We ran r2SCAN on the tetragonal TaCo$_4$Ga$_3$(100) surface (I4/mmm) (6.1 Å film) and found that its work function φ is 4.61 eV.

We ran PBEsol on the tetragonal LuCuAs$_2$(100) surface (P4/nmm) (3.8 Å film) (remark: doubtful) and found that its work function φ is 4.40 eV.